{"compound": "monoclinic K2ThO3", "space_group": "C2/m, No. 12", "method": "HSE06 hybrid DFT", "calculated band gap [eV]": 5.27}
{"compound": "monoclinic KMoO2(AsO4)", "space_group": "C2/c, No. 15", "method": "HSE06 hybrid DFT", "calculated band gap [eV]": 4.49}
{"compound": "monoclinic LiLu2Cl6", "space_group": "C2/m, No. 12", "method": "r2SCAN meta-GGA", "calculated band gap [eV]": 0.77}
{"compound": "NaAs", "space_group": "P21/c", "method": "HSEsol", "calculated band gap [eV]": 1.20}
{"compound": "cubic MnPdTe", "space_group": "F-43m, No. 216", "method": "r²SCAN+rVV10", "calculated band gap [eV]": 0.00}
{"compound": "Cs2PdBr4Cl2", "space_group": "I4/mmm", "method": "r²SCAN+rVV10", "calculated band gap [eV]": 0.61}
{"compound": "Ba2SbBr", "space_group": "Fm-3m", "method": "HSE06 hybrid DFT", "calculated band gap [eV]": 1.66}
{"compound": "orthorhombic BaAu2SnSe4", "space_group": "I222, No. 23", "method": "HSE06 hybrid DFT", "calculated band gap [eV]": 1.23}
{"compound": "triclinic Bi(OH)F2", "space_group": "P1, No. 1", "method": "an optimally tuned hybrid with spin-orbit coupling", "calculated band gap [eV]": 5.86}
{"compound": "monoclinic NiPS", "space_group": "P2_1/c, No. 14", "method": "DD-r²SCANH", "calculated band gap [eV]": 0.70}
{"compound": "bismoclite (bismuthyl chloride)", "method": "r²SCAN+rVV10", "calculated band gap [eV]": 2.99, "measured": "band gap = 3.21 eV (undoped)"}
{"compound": "Li13Co6RuO20", "space_group": "Cm", "method": "r²SCAN+U", "calculated band gap [eV]": 0.61}